the second intermediate in the aqueous cleavage of the In-O bond of [In(OH)3-OSi(OH)3]⁻ (a cluster model of a silicate of In) by HF, 3 further explicit waters, etchant at 1 mol/L, a path on which the metal first binds the new group; at this point: with the bond whole and a new group other than water on the metal
functional: ωB97M-V/SMD//B3LYP-D4
Wiberg bond index (WBI) for the In-O bond to the departing group: 0.21
IAO charge on the central In atom: 1.60 e
IAO partial charge of the leaving oxygen atom: -0.89 e
Wiberg bond index (WBI) for the new In-F bond: 0.42